Relaxed structures from a DFT study of interstitial O near the interface of SiO2 on 4H-SiC(11-20)

They can include metastable forms and reference structures, such as a clean host or a free molecule. Learned potentials proposed many of the starting structures, and made any amorphous part.

A periodic cell (C80H4O58Si106, charge -2), relaxed in r2SCAN:
248
Lattice="10.6618 0 0 0 10.0772 0 0.455 0.5969 26.1351" pbc="T T T"
Si 10.304 5.374 0.083
C 8.061 2.078 0.542
C 10.099 7.208 0.546
Si 2.807 0.178 0.633
C 2.829 2.075 0.601
C 6.412 9.467 0.627
Si 8.103 0.193 0.704
C 4.544 7.067 0.681
Si 6.343 7.575 0.688
C 1.097 9.527 0.746
Si 6.309 2.695 0.829
Si 1.032 2.753 0.778
Si 4.554 5.17 0.773
Si 1.197 7.668 0.841
C 1.012 4.542 0.854
C 6.296 4.561 0.897
Si 9.021 2.745 2.132
Si 9.076 7.651 2.134
Si 5.441 0.12 2.172
Si 0.122 0.162 2.211
C 0.119 2.029 2.249
Si 3.683 2.657 2.202
C 7.278 7.051 2.223
C 3.669 9.598 2.208
C 9.023 9.581 2.19
C 5.442 2.001 2.308
C 3.667 4.537 2.285
Si 1.876 5.151 2.272
Si 7.286 5.155 2.344
Si 3.707 7.697 2.259
C 8.968 4.537 2.356
C 1.973 7.037 2.354
Si 2.791 0.147 3.747
Si 8.135 0.137 3.731
C 8.128 2.017 3.731
C 9.919 7.07 3.745
C 6.358 9.568 3.727
C 2.782 2.034 3.759
Si 6.356 2.647 3.801
Si 0.998 2.667 3.778
Si 4.569 5.162 3.799
Si 9.893 5.152 3.754
C 4.61 7.068 3.782
Si 1.026 7.692 3.801
Si 6.388 7.686 3.751
C 1.021 9.583 3.766
C 1.017 4.542 3.851
C 6.322 4.535 3.855
Si 0.129 0.14 5.294
Si 5.465 0.132 5.276
C 0.123 2.028 5.33
C 5.455 2.022 5.338
Si 3.678 2.656 5.293
Si 9.01 2.662 5.275
C 3.675 4.544 5.346
Si 1.899 5.17 5.341
Si 7.248 5.164 5.337
C 1.919 7.07 5.345
C 7.256 7.065 5.312
Si 3.697 7.692 5.3
Si 9.03 7.688 5.277
C 3.687 9.582 5.298
C 9.016 9.578 5.294
C 9.022 4.547 5.357
C 2.79 2.031 6.846
C 8.124 2.031 6.844
C 4.586 7.069 6.848
C 9.915 7.071 6.846
Si 6.363 7.692 6.831
C 6.352 9.58 6.835
Si 2.796 10.215 6.829
Si 8.129 10.215 6.821
Si 1.012 2.658 6.853
Si 6.348 2.653 6.855
C 1.02 4.544 6.895
C 6.351 4.542 6.886
Si 4.577 5.172 6.855
Si 9.906 5.172 6.858
Si 1.027 7.696 6.854
C 1.019 9.585 6.851
C 5.456 2.031 8.406
C 10.785 2.035 8.411
Si 3.678 2.655 8.373
Si 9.01 2.66 8.376
C 3.689 4.544 8.406
C 9.02 4.548 8.41
Si 1.913 5.176 8.404
Si 7.246 5.176 8.396
C 1.919 7.074 8.402
C 7.251 7.072 8.385
Si 3.696 7.694 8.369
Si 9.027 7.697 8.37
C 3.684 9.583 8.381
C 9.014 9.586 8.379
Si 5.461 10.214 8.368
Si 10.79 10.219 8.379
C 2.785 2.03 9.912
C 8.117 2.036 9.928
Si 1.011 2.662 9.943
Si 6.342 2.658 9.936
C 6.359 4.547 9.947
Si 4.583 5.174 9.927
Si 9.915 5.18 9.922
C 4.591 7.069 9.907
C 9.922 7.076 9.922
Si 1.032 7.701 9.925
Si 6.367 7.698 9.908
C 1.012 9.593 9.933
C 6.346 9.588 9.921
Si 2.791 10.214 9.91
Si 8.123 10.218 9.907
C 1.028 4.549 9.957
Si 3.666 2.653 11.434
C 7.28 7.078 11.448
Si 3.705 7.686 11.427
C 5.441 2.039 11.489
C 10.771 2.054 11.514
Si 9 2.665 11.456
C 3.695 4.536 11.472
C 9.034 4.553 11.466
Si 1.929 5.184 11.48
Si 7.256 5.18 11.466
C 1.929 7.078 11.466
Si 9.051 7.709 11.453
C 3.678 9.576 11.457
C 9.006 9.595 11.454
Si 5.443 10.224 11.45
Si 10.782 10.231 11.466
C 2.734 2.011 12.921
C 4.648 7.011 12.908
C 8.079 2.023 12.993
Si 6.327 2.664 13.039
C 6.377 4.547 13.029
Si 4.595 5.134 13.008
Si 9.948 5.207 12.972
C 9.953 7.09 13.008
Si 1.073 7.719 13.011
Si 6.383 7.714 12.954
C 0.998 9.595 13.008
C 6.305 9.605 12.989
Si 2.765 10.209 12.985
Si 8.082 10.202 12.981
Si 1.016 2.702 13.055
C 1.08 4.599 13.06
Si 3.564 2.573 14.443
Si 8.97 2.71 14.431
Si 3.857 7.659 14.402
C 9.035 4.59 14.484
Si 7.283 5.278 14.503
C 7.259 7.138 14.508
C 2.073 7.188 14.543
Si 9.019 7.679 14.529
C 3.721 9.501 14.477
C 8.985 9.535 14.466
Si 10.693 10.199 14.498
C 5.352 2.018 14.57
C 10.714 2.017 14.571
C 3.723 4.476 14.598
Si 1.99 5.305 14.607
Si 5.448 10.2 14.576
H 8.498 9.915 15.371
H 2.87 2.062 15.64
O 4.757 7.247 15.743
O 0.959 5.041 15.841
O 6.197 9.45 15.837
O 3.06 9.469 15.805
O 5.469 2.67 15.887
O 6.435 4.983 15.87
Si 10.012 5.29 15.921
O 9.697 6.901 15.859
O 0.56 9.463 15.856
O 8.447 2.313 15.952
O 0.338 2.414 15.975
Si 4.985 4.262 15.999
Si 6.295 7.803 15.979
Si 1.781 8.402 15.96
Si 9.683 2.772 16.928
O 9.596 4.391 17.219
O 4.343 4.61 17.421
O 6.941 7.477 17.434
O 1.642 7.642 17.367
O 9.691 2.001 18.307
Si 1.681 8.019 18.94
Si 7.155 8.148 18.915
O 8.555 8.974 18.939
Si 4.493 4.446 19.017
O 5.844 9.068 19.116
O 3.212 8.442 19.168
O 0.538 9.12 19.247
O 6.048 4.392 19.406
O 3.777 3.102 19.463
O 4.011 0.649 19.765
O 3.77 5.678 19.753
Si 9.303 2.191 19.869
O 1.399 6.757 19.906
Si 4.434 9.199 19.884
O 7.749 2.547 20.024
Si 9.768 9.33 19.978
O 7.241 7.112 20.14
Si 3.278 1.905 20.403
O 1.667 1.961 20.368
O 9.6 0.758 20.512
O 10.174 3.339 20.569
Si 6.846 3.719 20.651
Si 2.492 5.89 20.736
O 1.793 4.517 21.117
Si 0.961 3.137 21.265
O 7.727 4.876 21.329
O 9.702 8.461 21.32
O 4.589 8.679 21.396
Si 7.217 6.376 21.593
O 5.842 3.16 21.749
O 3.632 1.956 21.967
O 5.693 6.412 22.145
O 3.052 6.655 22.053
Si 4.451 7.417 22.401
O 8.192 7.006 22.707
Si 5.011 2.211 22.759
O 0.934 2.748 22.792
Si 9.006 8.402 22.781
O 5.793 0.824 22.977
O 7.934 9.562 23.086
Si 7.095 0.594 23.927
O 4.481 7.945 23.912
O 10.201 8.434 23.865
O 7.87 2.003 23.952
O 9.788 3.716 23.956
O 4.729 2.901 24.16
Si 0.772 3.668 24.18
O 2.438 3.995 24.224
O 7.431 4.535 24.498
O 0.648 5.581 24.501
H 1.578 5.853 24.467
Si 8.502 3.263 24.765
Si 3.701 3.67 25.16
Si 10.351 9.089 25.34
Si 4.009 8.379 25.394
O 6.431 10.332 25.383
O 4.397 5.099 25.548
O 7.415 7.366 25.48
O 3.893 10.013 25.497
O 0.966 10.116 25.519
O 9.119 10.132 25.481
O 0.697 2.818 25.588
Si 7.694 5.734 25.584
O 2.497 7.799 25.628
H 5.985 2.806 25.834
O 9.264 5.532 25.791

A periodic cell (C80H4O58Si106), relaxed in r2SCAN:
248
Lattice="10.6618 0 0 0 10.0772 0 0.455 0.5969 26.1351" pbc="T T T"
H 1.838 4.81 0.071
C 10.126 7.216 0.495
Si 2.826 0.174 0.632
C 8.048 2.024 0.58
C 2.847 2.075 0.609
C 6.423 9.433 0.639
Si 8.102 0.151 0.703
O 8.918 4.846 0.662
C 4.591 7.061 0.664
Si 6.388 7.562 0.728
C 1.103 9.545 0.734
Si 1.058 2.684 0.781
Si 4.564 5.178 0.779
Si 1.221 7.697 0.833
Si 6.295 2.657 0.855
C 1.106 4.564 0.852
C 6.269 4.524 0.97
Si 8.994 2.592 2.136
Si 9.092 7.673 2.123
Si 5.447 0.1 2.183
Si 0.136 0.152 2.208
Si 3.686 2.649 2.216
C 8.864 4.472 2.21
C 3.68 9.594 2.206
C 9.03 9.579 2.191
C 0.122 2.036 2.255
C 5.437 1.981 2.322
C 3.689 4.539 2.299
Si 1.942 5.184 2.344
C 7.298 7.029 2.27
C 1.997 7.052 2.349
Si 3.741 7.702 2.251
Si 7.143 5.163 2.437
Si 8.14 0.118 3.744
C 8.129 2.014 3.733
Si 9.929 5.194 3.711
C 9.938 7.076 3.711
C 6.365 9.566 3.735
Si 2.803 0.143 3.753
C 2.783 2.034 3.76
Si 6.342 2.617 3.824
Si 1.005 2.652 3.794
C 1.011 4.539 3.822
Si 4.56 5.167 3.83
C 4.623 7.066 3.783
Si 1.052 7.707 3.803
Si 6.395 7.692 3.789
C 1.028 9.589 3.757
C 6.309 4.509 3.911
Si 0.138 0.138 5.303
Si 5.466 0.126 5.296
C 0.127 2.029 5.327
C 5.454 2.014 5.345
Si 9.018 2.649 5.281
Si 3.676 2.651 5.31
C 3.669 4.541 5.346
C 9.018 4.544 5.258
C 1.925 7.072 5.335
C 7.266 7.064 5.324
Si 3.705 7.695 5.311
Si 9.036 7.689 5.281
C 3.69 9.581 5.295
C 9.025 9.576 5.287
Si 1.899 5.176 5.351
Si 7.243 5.171 5.369
C 2.792 2.03 6.845
C 8.129 2.035 6.83
Si 9.913 5.177 6.828
C 4.592 7.07 6.844
C 9.921 7.071 6.825
C 1.023 9.586 6.844
C 6.358 9.581 6.835
Si 2.801 10.215 6.84
Si 8.134 10.213 6.83
Si 1.016 2.655 6.865
Si 6.35 2.651 6.87
C 1.018 4.543 6.874
C 6.355 4.541 6.889
Si 4.578 5.176 6.87
Si 1.034 7.699 6.859
Si 6.368 7.695 6.852
C 5.46 2.034 8.402
C 10.789 2.038 8.403
Si 3.682 2.658 8.383
Si 9.016 2.661 8.378
C 3.691 4.546 8.399
C 9.023 4.551 8.368
Si 1.916 5.181 8.406
Si 7.249 5.18 8.407
C 1.923 7.076 8.391
C 7.257 7.074 8.383
Si 3.7 7.698 8.377
Si 9.03 7.7 8.372
C 3.689 9.585 8.376
C 9.019 9.589 8.369
Si 5.465 10.217 8.38
Si 10.795 10.222 8.385
C 2.79 2.034 9.907
C 8.123 2.042 9.917
Si 1.016 2.666 9.948
Si 6.347 2.663 9.943
C 1.032 4.553 9.941
C 6.364 4.552 9.941
Si 4.588 5.18 9.933
Si 9.921 5.185 9.91
C 4.596 7.074 9.9
C 9.927 7.08 9.907
Si 1.037 7.707 9.926
Si 6.372 7.704 9.916
C 1.017 9.597 9.924
C 6.351 9.593 9.916
Si 2.795 10.219 9.916
Si 8.128 10.223 9.911
Si 3.672 2.661 11.438
C 9.039 4.56 11.445
C 7.285 7.085 11.441
Si 3.709 7.694 11.429
C 9.011 9.602 11.445
C 5.448 2.047 11.483
C 10.777 2.061 11.504
Si 9.007 2.672 11.456
C 3.7 4.543 11.463
Si 1.934 5.192 11.478
Si 7.262 5.188 11.468
C 1.934 7.085 11.455
Si 9.055 7.716 11.451
C 3.683 9.583 11.45
Si 5.446 10.232 11.454
Si 10.787 10.239 11.466
C 2.74 2.02 12.915
C 4.652 7.02 12.899
C 8.086 2.033 12.986
Si 6.334 2.674 13.04
C 1.087 4.609 13.048
C 6.383 4.556 13.02
Si 4.602 5.143 13.008
Si 9.956 5.217 12.965
C 9.958 7.099 12.995
Si 1.077 7.729 13.009
Si 6.388 7.723 12.954
C 1.003 9.605 12.997
C 6.31 9.614 12.982
Si 2.769 10.219 12.984
Si 8.086 10.212 12.98
Si 1.024 2.712 13.053
Si 3.57 2.582 14.443
Si 8.978 2.722 14.431
Si 3.861 7.67 14.398
C 9.043 4.601 14.471
Si 7.294 5.289 14.496
C 7.265 7.148 14.499
C 2.077 7.2 14.534
Si 9.024 7.691 14.523
C 3.728 9.512 14.469
C 8.99 9.546 14.456
Si 10.696 10.215 14.491
C 5.36 2.028 14.566
C 10.722 2.03 14.562
C 3.73 4.485 14.59
Si 1.999 5.317 14.604
Si 5.454 10.211 14.575
H 8.504 9.926 15.363
H 2.872 2.068 15.635
O 4.762 7.253 15.731
O 0.967 5.053 15.831
O 9.706 6.916 15.847
O 0.567 9.484 15.843
O 3.068 9.48 15.793
O 6.204 9.457 15.829
O 5.473 2.68 15.881
O 6.449 4.989 15.859
Si 10.02 5.305 15.915
O 8.462 2.321 15.951
O 0.352 2.428 15.961
Si 4.998 4.274 15.993
Si 6.297 7.81 15.972
Si 1.784 8.421 15.95
Si 9.703 2.788 16.923
O 9.601 4.407 17.208
O 4.365 4.639 17.41
O 6.938 7.482 17.425
O 1.631 7.679 17.362
O 9.741 2.034 18.311
Si 1.652 8.14 18.913
Si 7.143 8.177 18.893
O 8.527 9.025 18.908
Si 4.477 4.539 19.01
O 3.172 8.599 19.127
O 5.829 9.089 19.095
O 0.499 9.237 19.191
O 3.759 3.205 19.483
O 6.013 4.492 19.469
O 3.747 5.814 19.67
O 4.079 0.75 19.776
Si 9.296 2.245 19.855
O 7.747 2.641 19.945
O 1.374 6.919 19.922
Si 4.427 9.276 19.858
Si 9.735 9.403 19.937
O 7.252 7.147 20.126
O 1.66 2.017 20.362
Si 3.272 1.978 20.38
O 9.532 0.81 20.518
O 10.147 3.377 20.606
Si 6.848 3.767 20.65
Si 2.474 5.999 20.666
O 1.766 4.612 20.93
Si 0.976 3.243 21.212
O 9.689 8.519 21.28
O 7.715 4.91 21.377
O 4.56 8.722 21.367
Si 7.208 6.422 21.574
O 5.914 3.111 21.769
O 3.611 2.026 21.954
O 3.043 6.681 22.028
O 5.682 6.449 22.124
Si 4.433 7.449 22.353
Si 4.995 2.208 22.728
O 8.158 7.086 22.7
Si 8.998 8.46 22.73
O 1.099 3.001 22.764
O 5.684 0.774 23.008
O 7.951 9.641 23.093
O 10.201 8.469 23.825
Si 6.997 0.564 23.927
O 9.796 3.258 23.906
O 4.488 7.958 23.888
O 7.598 2.046 24.094
O 4.701 2.923 24.134
Si 0.719 3.725 24.205
O 2.371 4.149 24.414
O 10.867 5.383 24.632
O 7.87 4.656 24.672
Si 8.541 3.127 24.82
Si 3.702 3.676 25.139
Si 10.381 9.118 25.283
Si 4.037 8.378 25.364
O 6.41 10.174 25.392
O 3.889 10.007 25.5
O 1.009 10.121 25.498
O 9.154 10.157 25.48
O 0.691 2.814 25.623
O 4.421 5.088 25.576
O 7.651 7.313 25.63
O 2.537 7.772 25.664
H 6 2.85 25.81
Si 7.84 5.711 25.856
Si 10.858 6.006 26.112

A periodic cell (C80H4O58Si106), relaxed in HSE06:
248
Lattice="10.6618 0 0 0 10.0772 0 0.455 0.5969 26.1351" pbc="T T T"
Si 10.169 5.604 0.171
Si 2.843 0.213 0.637
C 2.844 2.127 0.599
C 8.104 2.104 0.582
C 10.121 7.369 0.645
C 6.438 9.52 0.633
Si 8.122 0.222 0.745
C 1.017 4.609 0.673
Si 4.61 5.214 0.709
C 4.575 7.105 0.659
Si 6.375 7.624 0.704
C 1.123 9.607 0.739
Si 1.031 2.689 0.764
Si 6.343 2.771 0.789
C 6.367 4.639 0.836
Si 1.227 7.774 0.879
O 8.986 4.903 1.054
Si 0.141 0.201 2.22
Si 5.465 0.166 2.172
Si 8.974 2.635 2.219
Si 3.705 2.702 2.196
C 3.679 4.585 2.233
Si 3.738 7.736 2.249
Si 9.069 7.758 2.194
C 3.692 9.641 2.205
C 9.03 9.654 2.24
C 0.117 2.09 2.261
C 5.466 2.057 2.272
Si 1.903 5.211 2.259
C 7.286 7.093 2.263
C 8.842 4.487 2.407
Si 7.125 5.212 2.408
C 1.992 7.078 2.36
C 2.79 2.077 3.742
C 6.353 9.612 3.738
Si 2.806 0.184 3.751
Si 8.124 0.162 3.782
C 8.105 2.037 3.779
Si 1.009 2.698 3.792
Si 6.328 2.672 3.813
C 1.005 4.582 3.788
Si 4.529 5.209 3.804
Si 9.898 5.219 3.794
C 4.609 7.107 3.781
C 9.924 7.111 3.752
Si 1.04 7.736 3.815
Si 6.382 7.733 3.784
C 1.03 9.626 3.76
C 6.268 4.561 3.889
Si 0.132 0.173 5.306
Si 5.457 0.166 5.295
C 0.122 2.066 5.323
C 5.442 2.055 5.336
Si 3.668 2.689 5.302
Si 9.006 2.684 5.308
C 3.65 4.58 5.332
C 9 4.576 5.32
Si 1.889 5.214 5.333
C 1.915 7.108 5.342
C 7.252 7.102 5.323
Si 3.694 7.732 5.309
Si 9.025 7.724 5.305
C 3.682 9.619 5.296
C 9.019 9.61 5.309
Si 7.22 5.207 5.358
Si 2.792 0.172 6.838
Si 8.124 0.169 6.843
C 2.782 2.065 6.838
C 8.117 2.064 6.848
C 4.58 7.104 6.841
C 9.911 7.102 6.844
Si 6.355 7.728 6.849
C 1.015 9.62 6.848
C 6.347 9.615 6.836
Si 1.007 2.69 6.863
Si 6.338 2.685 6.865
C 1.005 4.578 6.865
C 6.339 4.575 6.884
Si 4.563 5.209 6.858
Si 9.896 5.207 6.857
Si 1.023 7.731 6.864
C 5.448 2.064 8.399
C 10.778 2.068 8.404
Si 3.671 2.688 8.377
Si 9.004 2.691 8.389
C 3.678 4.577 8.392
C 9.01 4.58 8.389
Si 1.904 5.211 8.398
Si 7.236 5.21 8.403
C 1.914 7.106 8.393
C 7.246 7.104 8.382
Si 3.689 7.728 8.373
Si 9.02 7.73 8.38
C 3.679 9.616 8.375
C 9.01 9.618 8.379
Si 5.454 10.248 8.378
Si 10.784 10.252 8.387
C 2.778 2.062 9.902
C 8.111 2.068 9.924
Si 1.005 2.693 9.947
Si 6.335 2.69 9.939
C 1.021 4.581 9.937
C 6.351 4.579 9.938
Si 4.576 5.208 9.925
Si 9.909 5.212 9.916
C 4.586 7.101 9.896
C 9.918 7.107 9.912
Si 1.027 7.734 9.925
Si 6.361 7.731 9.913
C 1.007 9.625 9.926
C 6.34 9.62 9.915
Si 2.785 10.246 9.914
Si 8.117 10.25 9.915
Si 3.66 2.685 11.431
C 9.028 4.584 11.448
C 7.277 7.109 11.437
Si 3.699 7.718 11.423
C 3.672 9.608 11.449
C 9.002 9.627 11.447
Si 5.436 10.257 11.45
C 5.436 2.071 11.479
C 10.765 2.086 11.506
Si 8.995 2.696 11.459
C 3.689 4.567 11.458
Si 1.924 5.215 11.47
Si 7.251 5.213 11.462
C 1.925 7.109 11.452
Si 9.046 7.74 11.45
Si 10.776 10.263 11.467
C 2.727 2.041 12.908
C 4.647 7.042 12.891
Si 6.38 7.747 12.946
C 8.077 2.054 12.989
Si 6.323 2.693 13.033
C 1.076 4.628 13.041
C 6.373 4.577 13.014
Si 4.593 5.165 13
Si 9.946 5.238 12.959
C 9.951 7.12 12.991
Si 1.07 7.751 13.002
C 0.994 9.627 12.999
C 6.299 9.637 12.979
Si 2.76 10.239 12.982
Si 8.078 10.234 12.978
Si 1.01 2.73 13.055
Si 3.563 2.604 14.429
Si 8.972 2.741 14.433
Si 3.857 7.692 14.388
C 9.032 4.621 14.465
Si 7.282 5.311 14.486
C 2.074 7.217 14.521
C 7.258 7.171 14.492
Si 9.017 7.711 14.512
C 3.71 9.534 14.477
C 8.983 9.566 14.456
Si 10.692 10.226 14.5
C 10.716 2.048 14.582
C 5.35 2.052 14.559
C 3.72 4.507 14.583
Si 1.99 5.337 14.587
Si 5.439 10.232 14.568
H 8.49 9.941 15.36
H 2.871 2.093 15.628
O 4.758 7.279 15.722
O 6.431 5.018 15.846
O 0.957 5.074 15.811
O 9.698 6.936 15.834
O 0.557 9.473 15.847
O 3.053 9.489 15.783
O 6.196 9.479 15.819
O 5.47 2.702 15.854
Si 10.014 5.33 15.896
Si 1.781 8.418 15.949
O 8.456 2.355 15.957
O 0.333 2.452 15.965
Si 4.989 4.29 15.982
Si 6.292 7.835 15.963
Si 9.69 2.831 16.925
O 9.6 4.448 17.199
O 1.667 7.628 17.341
O 4.378 4.619 17.425
O 6.934 7.514 17.421
O 9.707 2.107 18.33
Si 1.729 7.832 18.94
Si 7.167 8.156 18.905
O 8.602 8.92 18.942
Si 4.567 4.311 18.991
O 5.854 9.079 19.139
O 3.305 8.075 19.211
O 4.066 2.828 19.289
O 0.624 8.96 19.314
O 6.12 4.398 19.398
O 3.711 10.464 19.624
Si 4.407 9.056 19.85
Si 9.333 2.164 19.896
O 3.715 5.334 19.872
O 1.398 6.529 19.85
Si 9.832 9.256 19.965
O 7.79 2.531 20.123
O 7.224 7.124 20.139
Si 3.335 1.786 20.247
O 1.752 2.068 20.24
O 9.687 0.706 20.436
O 10.193 3.241 20.729
Si 6.9 3.755 20.663
Si 2.466 5.75 20.798
Si 1.014 3.028 21.307
O 9.727 8.455 21.348
O 1.739 4.462 21.424
O 7.76 4.921 21.354
O 4.598 8.689 21.407
Si 7.214 6.416 21.594
O 3.753 1.83 21.802
O 5.867 3.254 21.776
O 3.052 6.645 22.018
O 5.693 6.424 22.163
Si 4.435 7.414 22.384
Si 5.034 2.231 22.68
O 8.15 7.081 22.725
O 1.044 2.324 22.775
Si 9.031 8.431 22.797
O 5.896 0.928 23.02
O 8.004 9.624 23.134
O 4.431 7.945 23.906
O 10.236 8.508 23.883
Si 7.19 0.67 23.951
O 8.04 2.049 23.975
O 4.574 2.925 24.05
O 10.064 3.705 24.1
Si 0.899 3.121 24.17
O 2.26 4.015 24.336
O 7.728 4.567 24.629
Si 8.683 3.253 24.825
O 9.641 6.084 25.027
Si 3.674 3.688 25.129
Si 10.383 9.152 25.347
Si 4.008 8.405 25.381
O 6.503 10.438 25.41
O 4.344 5.122 25.527
O 3.914 10.04 25.505
O 1.059 10.089 25.512
O 9.197 10.23 25.527
Si 8.047 5.86 25.602
O 7.568 7.453 25.566
O 0.802 2.474 25.654
O 2.507 7.82 25.697
H 6.028 2.902 25.768
H 2.216 5.493 26.063

A periodic cell (C80H4O58Si106), relaxed in HSE06:
248
Lattice="10.6618 0 0 0 10.0772 0 0.455 0.5969 26.1351" pbc="T T T"
C 8.1 2.169 0.504
Si 6.456 7.556 0.524
Si 2.814 0.175 0.64
C 2.826 2.096 0.597
C 4.581 7.088 0.645
C 6.442 9.516 0.604
Si 8.119 0.257 0.705
Si 6.322 2.743 0.741
Si 9.916 5.417 0.695
C 10.055 7.285 0.741
Si 1.021 2.662 0.775
C 0.919 4.561 0.774
Si 4.456 5.203 0.796
C 1.097 9.546 0.766
Si 1.181 7.704 0.901
C 6.192 4.59 0.962
Si 5.468 0.151 2.141
Si 9.014 2.76 2.114
Si 0.128 0.195 2.227
C 5.459 2.056 2.241
Si 3.686 2.678 2.198
C 9.011 4.651 2.191
C 7.281 7.104 2.19
Si 3.744 7.732 2.237
Si 9.043 7.796 2.229
C 3.688 9.634 2.201
C 9.015 9.687 2.222
C 0.112 2.079 2.261
C 3.607 4.556 2.296
Si 1.864 5.182 2.308
Si 7.234 5.231 2.36
C 1.992 7.052 2.374
Si 2.804 0.176 3.75
Si 8.129 0.214 3.749
C 2.784 2.066 3.746
C 8.131 2.111 3.706
Si 6.384 7.74 3.733
C 6.362 9.628 3.716
Si 1.002 2.694 3.795
Si 6.345 2.69 3.777
C 0.982 4.576 3.827
C 6.333 4.576 3.849
Si 4.56 5.211 3.795
Si 9.889 5.235 3.772
C 4.616 7.109 3.77
C 9.916 7.134 3.774
Si 1.039 7.736 3.82
C 1.029 9.625 3.764
Si 0.133 0.178 5.306
Si 5.466 0.171 5.276
C 0.122 2.069 5.325
C 5.459 2.064 5.31
Si 3.679 2.69 5.293
Si 9.011 2.706 5.281
C 3.674 4.581 5.327
C 9.006 4.594 5.309
Si 1.9 5.214 5.339
Si 7.232 5.218 5.348
C 1.922 7.109 5.346
C 7.252 7.115 5.296
Si 3.701 7.731 5.303
Si 9.022 7.745 5.307
C 3.69 9.618 5.292
C 9.013 9.638 5.293
Si 2.799 0.172 6.834
Si 8.127 0.18 6.832
C 2.792 2.067 6.834
C 8.123 2.075 6.829
Si 6.345 2.692 6.85
Si 9.905 5.218 6.846
C 4.585 7.106 6.839
C 9.913 7.114 6.845
Si 6.359 7.734 6.833
C 1.02 9.623 6.848
C 6.352 9.622 6.827
Si 1.014 2.692 6.86
C 1.016 4.581 6.871
C 6.347 4.582 6.875
Si 4.573 5.211 6.857
Si 1.028 7.734 6.865
C 5.458 2.065 8.39
C 10.786 2.069 8.404
Si 3.679 2.687 8.373
Si 9.011 2.694 8.377
C 3.686 4.577 8.393
C 9.019 4.583 8.382
Si 1.912 5.21 8.402
Si 7.244 5.212 8.396
C 1.919 7.106 8.397
C 7.25 7.107 8.374
Si 3.696 7.727 8.372
Si 9.025 7.733 8.38
C 3.685 9.616 8.375
C 9.014 9.623 8.374
Si 5.461 10.248 8.372
Si 10.791 10.252 8.386
C 2.787 2.058 9.902
C 8.12 2.066 9.919
Si 1.013 2.689 9.948
Si 6.344 2.687 9.933
C 1.028 4.577 9.942
C 6.36 4.577 9.935
Si 4.584 5.204 9.925
Si 9.916 5.21 9.914
C 4.593 7.098 9.898
C 9.923 7.105 9.915
Si 1.033 7.73 9.928
Si 6.367 7.728 9.91
C 1.014 9.622 9.929
C 6.347 9.618 9.915
Si 2.793 10.242 9.914
Si 8.124 10.248 9.911
Si 3.669 2.677 11.432
C 9.036 4.577 11.45
C 7.282 7.103 11.441
Si 3.707 7.71 11.427
C 9.009 9.62 11.448
C 5.446 2.064 11.478
C 10.774 2.078 11.511
Si 9.004 2.689 11.457
C 3.698 4.56 11.461
Si 1.931 5.208 11.474
Si 7.258 5.205 11.461
C 1.932 7.102 11.459
Si 9.053 7.733 11.453
C 3.68 9.6 11.454
Si 5.445 10.249 11.453
Si 10.785 10.256 11.47
C 2.737 2.03 12.912
C 4.653 7.032 12.899
C 8.087 2.042 12.992
Si 6.332 2.68 13.034
C 1.085 4.617 13.047
C 6.382 4.565 13.016
Si 4.601 5.154 13.002
Si 9.954 5.226 12.963
C 9.957 7.109 12.998
Si 1.077 7.74 13.01
Si 6.387 7.736 12.954
C 1.002 9.616 13.006
C 6.307 9.625 12.989
Si 2.77 10.226 12.989
Si 8.087 10.222 12.98
Si 1.019 2.719 13.061
Si 3.574 2.588 14.432
Si 8.981 2.724 14.44
Si 3.864 7.676 14.399
C 9.041 4.603 14.472
Si 7.292 5.295 14.488
C 2.079 7.203 14.536
C 7.265 7.155 14.506
Si 9.025 7.695 14.521
C 3.719 9.518 14.491
C 8.991 9.551 14.461
Si 10.699 10.212 14.505
C 5.362 2.033 14.567
C 10.725 2.032 14.593
C 3.729 4.492 14.589
Si 1.996 5.322 14.594
Si 5.452 10.21 14.583
H 8.496 9.929 15.363
H 2.882 2.079 15.633
O 4.761 7.256 15.737
O 0.965 5.053 15.821
O 9.703 6.913 15.846
O 6.204 9.448 15.841
O 3.06 9.472 15.799
O 5.479 2.688 15.861
O 6.442 5.001 15.851
Si 10.021 5.305 15.905
O 0.562 9.46 15.857
O 8.463 2.334 15.966
O 0.34 2.425 15.983
Si 5 4.276 15.981
Si 6.297 7.802 15.988
Si 1.786 8.406 15.963
Si 9.695 2.798 16.941
O 9.613 4.417 17.212
O 4.401 4.602 17.433
O 1.657 7.633 17.368
O 6.919 7.454 17.464
O 9.696 2.062 18.347
Si 4.601 4.275 18.99
Si 1.727 7.773 18.97
Si 7.166 8.088 18.95
O 8.608 8.833 18.966
O 5.859 9.01 19.174
O 4.059 2.806 19.287
O 3.294 8.047 19.252
O 6.162 4.347 19.39
O 0.607 8.856 19.425
O 3.767 10.435 19.653
O 1.431 6.438 19.844
Si 9.345 2.091 19.919
O 3.786 5.313 19.894
Si 4.413 9.009 19.884
Si 9.801 9.163 20.026
O 1.758 1.981 20.247
O 7.805 2.471 20.171
Si 3.35 1.754 20.253
O 7.249 7.134 20.273
O 9.675 0.623 20.466
O 10.213 3.161 20.75
Si 6.919 3.71 20.672
Si 2.505 5.678 20.799
Si 1.039 2.951 21.323
O 1.787 4.377 21.401
O 7.793 4.883 21.362
O 9.591 8.33 21.4
O 4.615 8.621 21.434
Si 7.221 6.342 21.675
O 3.755 1.835 21.807
O 5.854 3.276 21.777
O 3.074 6.569 22.03
O 5.733 6.397 22.282
Si 4.428 7.367 22.427
Si 5.027 2.248 22.69
O 1.068 2.273 22.798
Si 9.005 8.427 22.892
O 5.902 0.951 23.005
O 8.19 6.922 22.979
O 7.984 9.637 23.084
Si 7.199 0.706 23.941
O 8.05 2.087 23.926
O 4.395 7.914 23.929
O 10.228 8.423 23.933
O 4.558 2.953 24.048
O 10.085 3.738 24.03
Si 0.893 3.107 24.175
O 7.748 4.67 24.315
O 2.239 4.014 24.351
Si 8.662 3.36 24.725
Si 8.101 6.222 24.847
Si 3.645 3.681 25.147
O 7.832 7.906 25.218
O 9.589 5.862 25.409
Si 3.968 8.368 25.409
Si 10.312 9.062 25.424
O 6.504 10.505 25.393
O 3.885 10.006 25.503
O 9.216 10.254 25.501
O 4.284 5.116 25.57
O 1.008 9.988 25.554
O 0.778 2.457 25.652
H 6.036 2.92 25.686
O 2.476 7.769 25.721
H 1.934 5.546 26.056
O 7.03 6.111 26.097
